Calculated properties

LC-ωPBE run on CaCdF2Cl2 [P2/m] (remark: doubtful: it includes the strain energy of another functional's geometry) finished: enthalpy of mixing ΔH_mix from the R-3m end members CdFCl and CaFCl = -5.691 meV atom⁻¹
optB88-vdW run on Y2SbTe [C2/m] finished: calculated E_g = 0.0 eV
DFT-PBEsol run on trigonal K3ClBr2 [P-3m1], at 0.5 GPa (remark: without LO-TO splitting) finished: maximum zone-center phonon frequency (no LO-TO splitting) = 171 cm-1
vdW-DF-cx run on layered CrLiO2 [R-3m] finished: net magnetization = 0.8 μB per atom
r²SCAN-L run on hexagonal Ti4GePN2 [P-6m2] finished: volume per atom = 13 Å^3/atom
MACE-MPA-0 (machine-learned potential) run on tetragonal Li2KCsS2 [P4mm] finished: C44 = 12.67 GPa, isotropic Poisson ratio (VRH) = 0.238, longitudinal acoustic velocity (polycrystalline average) = 3.983 km/s, polycrystalline shear wave velocity = 2.336 km/s, θ_D^el = 265.2 K
hybrid DFT (HSE06) run on MoNb [Fd-3m] finished: calculated E_g = 0.0 eV
DFT-PBEsol run on rhombohedral LiNaKSb [R3m] finished: bulk modulus K = 14 GPa
TASK run on monoclinic SnZr2S6 [C2/m] finished: calculated E_g = 1.4 eV
DFT (r2SCAN) run on hexagonal Mo2BP [P63/mmc] finished: room-temperature resistivity = 38 μΩ-cm
vdW-DF-cx run on trigonal V3Ti3C4Si2 [P3m1], on the lattice of Ti3Ta3C4Si2 finished: density of electronic states g(E) within roughly 0.4 eV on either side of the Fermi level = 0.503 states/eV per atom
r²SCAN+D3(BJ) run on tetragonal InBa2O3Br [P4/nmm], +2% biaxial strain in the (001) plane finished: static dielectric constant ε_0 = 26
DFT-PBEsol run on GaAlNSb [Pmn21] finished: min. optical phonon freq. at Γ (imag. as negative) = 37.05 cm-1
HSE06+D3 run on monoclinic Bi2Se2IBr [Pm], +1.6% uniaxial strain along [001] finished: volume per atom = 35 Å^3/atom
r²SCAN+D3(BJ) run on monoclinic ZrHfS3Te [Cm], +0.75% biaxial strain in the (100) plane finished: min. optical phonon freq. at Γ (imag. as negative) = 63.51 cm-1
DFT (r2SCAN) run on tetragonal Ca5Se4Te [I4/m], -3% biaxial strain in the (001) plane finished: volume per atom = 26 Å^3/atom